DFT results

Formula & Symmetry & Method & Mean atomic volume [A^3/atom] \\
\hline
InGa$_2$N$_3$ & P3m1 & PET-OMat-S (machine-learned potential) & 13.2 \\